At the CCSD(T)//ωB97X-D3(BJ) level, SH⁻ formation via Se atom loss upon electron attachment to gas-phase Se(SH) (remark: not checked against measurements) shows a thermochemical threshold energy at 0 K of 0.35 eV.

At the B2GP-PLYP-D3(BJ)//ωB97X-D3(BJ) level, electron-impact ion-pair formation from gas-phase GeCl3Br giving GeCl3⁺ and Br⁻ (remark: not checked against measurements) shows a thermochemical threshold energy at 0 K of 8.42 eV.

According to B2GP-PLYP-D3(BJ)//ωB97X-D3(BJ), the gas-phase electron-impact dissociative ionization e + MgF2 → MgF⁺ + F + 2e (remark: not checked against measurements) has a thermochemical threshold energy at 0 K of 13.82 eV.

At the PBE0-D3(BJ)//ωB97X-D3(BJ) level, gas-phase negative ion formation via e⁻ + AlCl(NCO) → Al(NCO) + Cl⁻ (remark: not checked against measurements) shows a thermochemical threshold energy at 0 K of -0.35 eV.

According to CCSD(T)//ωB97X-D3(BJ), the gas-phase dissociative electron attachment e⁻ + PH2(iPr) → PH(iPr) + H⁻ (remark: not checked against measurements) has a thermochemical threshold energy at 0 K of 2.72 eV.

At the ωB97M-V//ωB97X-D3(BJ) level, the WH5 + H⁺ + 2e⁻ channel in the electron ionization of gas-phase WH6 (remark: not checked against measurements) shows a thermochemical threshold energy at 0 K of 16.14 eV.

According to CCSD(T)//ωB97X-D3(BJ), the gas-phase dissociative ionization e⁻ + SiMe3(OEt) → SiMe2(OEt) + CH3⁺ + 2 e⁻ (remark: not checked against measurements) has a thermochemical threshold energy at 0 K of 13.79 eV.

At the r2SCAN-D4//ωB97X-D3(BJ) level, the gas-phase dissociative ionization e⁻ + C2H5F → CH3CHF⁺ + H + 2 e⁻ (parent molecule: fluoroethane) shows a thermochemical threshold energy at 0 K of 11.90 eV.

According to PBE0-D3(BJ)//ωB97X-D3(BJ), the gas-phase dissociative electron attachment e⁻ + EtNH2 → NH2CH2CH2⁻ + H (parent molecule: ethylamine) (remark: not checked against measurements) has a thermochemical threshold energy at 0 K of 4.04 eV.

According to ωB97M-V//ωB97X-D3(BJ), the gas-phase ion-pair process e⁻ + IrCl(PF3) → IrCl⁺ + PF3⁻ + e⁻ (remark: not checked against measurements) has a thermochemical threshold energy at 0 K of 11.63 eV.

According to PBE0-D3(BJ)//ωB97X-D3(BJ), the gas-phase ion-pair formation e⁻ + CF3CF2CHF2 → CHF2CF2⁺ + CF3⁻ + e⁻ (parent molecule: 1,1,1,2,2,3,3-heptafluoropropane) (remark: not checked against measurements) has a thermochemical threshold energy at 0 K of 11.18 eV.

According to PBE0-D3(BJ)//ωB97X-D3(BJ), electron-impact ion-pair formation from gas-phase CFClBr2 giving CFBr2⁺ and Cl⁻ (remark: not checked against measurements) has a thermochemical threshold energy at 0 K of 7.60 eV.

According to CCSD(T)//ωB97X-D3(BJ), gas-phase negative ion formation via e⁻ + CHF2Cl → CHF2 + Cl⁻ (remark: not checked against measurements) has a thermochemical threshold energy at 0 K of 0.12 eV.

At the ωB97M-V//ωB97X-D3(BJ) level, the gas-phase ion-pair formation e⁻ + Al(EtCp) → Al⁺ + EtCp⁻ + e⁻ (remark: not checked against measurements) shows a thermochemical threshold energy at 0 K of 8.01 eV.

According to CCSD(T)//ωB97X-D3(BJ), the dissociative attachment process e + TaHCl4 → H + TaCl4⁻ in the gas phase (remark: not checked against measurements; a ground state's spin is unsure) has a thermochemical threshold energy at 0 K of 0.66 eV.

According to r2SCAN-D4//ωB97X-D3(BJ), the gas-phase dissociative ionization e⁻ + TaCl5(AsH3) → TaCl5⁺ + AsH3 + 2 e⁻ (remark: not checked against measurements) has a thermochemical threshold energy at 0 K of 10.50 eV.